| Crystal | Space group | Theory | Remark | Energy relative to wurtzite [meV atom⁻¹] |
|---|---|---|---|---|
| BeTe | F-43m | LDA | doubtful: it includes the strain energy of another functional's geometry | -4.58 |
| cubic gallium nitride | - | HSE | doubtful: it includes the strain energy of another functional's geometry | 8.85 |
| AlN | R3m | LAK | doubtful: it includes the strain energy of another functional's geometry | 15.33 |